With DFT-PBEsol, we obtain for monoclinic TiMoN2O2 (001) (C2/m, monoclinic) (12.6 Å thick film) a surface energy of 0.8 J/m².
Calculations on zinc-blende aluminum phosphide (110) (17.4 Å thick film) with DFT-PBEsol yield a surface energy of 1.0 J/m².